Calculated properties

In<sub>3</sub>Ir(0 1 1) surface in Pnma, In-terminated, with Ir beneath | DFT-r2SCAN | Δz of surface In (positive away from the slab center): 0.14 angstrom
W2MoCoB3 in Cmcm, (001) surface, ending in half a plane of Co over WB | DFT-r2SCAN | Δz of surface Co (positive away from the slab center): -0.19 angstrom
F<sub>2</sub>O<sub>6</sub>S<sub>2</sub>Sn(1 0 0) surface in P2<sub>1</sub>/c, terminated by O (out of SnO), with Sn (out of SnO) and O beneath | r2SCAN+rVV10 | Δz of surface O (positive away from the slab center): -0.26 angstrom
CaNi(CO3)2 in R-3, (01-12) surface, ending in C over O | r2SCAN+U | Δz of surface C (positive away from the slab center): -0.58 angstrom
GaS<sub>9</sub>Y<sub>5</sub>(0 1 0) surface in P-1, terminated by a half-occupied layer of S, with S beneath | r2SCAN+rVV10 | Δz of surface S (positive away from the slab center): -0.06 angstrom
CoSnTm(1 0 1) surface in Pnma, TmSn-terminated, with Tm beneath | DFT-r2SCAN | Δz of surface Sn (positive away from the slab center): 0.05 angstrom | Δz of surface Tm (positive away from the slab center): -0.14 angstrom
CaCoF<sub>6</sub>Ni(1 0 0) surface in P4<sub>2</sub>nm, terminated by 2 F, with F beneath | r2SCAN+U | Δz of surface F (positive away from the slab center): 0.04 angstrom
La<sub>3</sub>O<sub>7</sub>W(1 2 -1) surface in P2<sub>1</sub>/m, terminated by a half-occupied layer of O, with O and O beneath | r2SCAN+U | Δz of surface O (positive away from the slab center): -0.22 angstrom
O1-LiS<sub>2</sub>Ti(10-10) surface, S-terminated, with LiTi beneath | DFT-r2SCAN | Δz of surface S (positive away from the slab center): -0.09 angstrom
ScTi2Ga4 in I4/mmm, (100) surface, ending in 2 Ga over ScTi2 | DFT-r2SCAN | Δz of surface Ga (positive away from the slab center): -0.03 angstrom
RuSc<sub>2</sub>Zn<sub>2</sub>(1 0 1) surface in I4/mmm, Sc-terminated, with Zn beneath | DFT-r2SCAN | Δz of surface Sc (positive away from the slab center): 0.00 angstrom
B2 YbZn(1 1 1) surface in Pm-3m, terminated by a half-occupied layer of Zn, with Yb beneath | DFT-r2SCAN | Δz of surface Zn (positive away from the slab center): -0.34 angstrom
Ni<sub>2</sub>TaTe<sub>3</sub>(1 0 -1) surface in P2<sub>1</sub>/m, terminated by 2 Te, with Te beneath | r2SCAN+rVV10 | Δz of surface Te (positive away from the slab center): 0.01 angstrom
S<sub>3</sub>Sc<sub>2</sub>(0001) surface in R-3, terminated by a half-occupied layer of Sc, with 3 S beneath | DFT-r2SCAN | Δz of surface Sc (positive away from the slab center): -0.43 angstrom
A15 Nb3Ge in Pm-3n, (211) surface, ending in Nb over NbGe | DFT-r2SCAN | Δz of surface Nb (positive away from the slab center): -0.25 angstrom
RhS<sub>6</sub>Ta<sub>2</sub>(2 0 -1) surface in C2/m, S-terminated, with 2 S beneath | r2SCAN+rVV10 | Δz of surface S (positive away from the slab center): 0.02 angstrom
Hf3Ge in P42/n, (001) surface, ending in Hf (out of HfGe) over Ge (out of HfGe), Hf, 2 Hf, Hf, HfGe and HfGe | DFT-r2SCAN | Δz of surface Hf (positive away from the slab center): -0.31 angstrom
Zn2GeSiN4 in P21, (10-1) surface, ending in N (out of ZnN) over Zn (out of ZnN) and Zn | DFT-r2SCAN | Δz of surface N (positive away from the slab center): -0.01 angstrom
CoFeSn<sub>4</sub>(1 1 0) surface in I422, terminated by a half-occupied layer of Sn, with Sn and FeCo beneath | DFT-r2SCAN | Δz of surface Sn (positive away from the slab center): -0.11 angstrom
O<sub>2</sub>Ta(1 1 -1) surface in P2<sub>1</sub>/c, O-terminated, with O and Ta beneath | DFT-r2SCAN | Δz of surface O (positive away from the slab center): -0.20 angstrom
BeF<sub>4</sub>K<sub>2</sub>(0 1 0) surface in Pnma, F-terminated, with K<sub>2</sub>BeF<sub>2</sub> beneath | DFT-r2SCAN | Δz of surface F (positive away from the slab center): -0.10 angstrom
C<sub>3</sub>Mo<sub>2</sub>Ti<sub>2</sub>(3 1 -1) surface in C2/m, C3Mo2Ti2-terminated, with C3Mo2Ti2 beneath | DFT-r2SCAN | Δz of surface C (positive away from the slab center): 0.09 angstrom | Δz of surface Ti (positive away from the slab center): -0.08 angstrom
SiTa<sub>2</sub>(0 0 1) surface in Pnma, Ta-terminated, with Si beneath | DFT-r2SCAN | Δz of surface Ta (positive away from the slab center): -0.38 angstrom
GeIr(1 0 1) surface in Pnma, Ge-terminated, with Ir<sub>2</sub>Ge beneath | DFT-r2SCAN | Δz of surface Ge (positive away from the slab center): -0.11 angstrom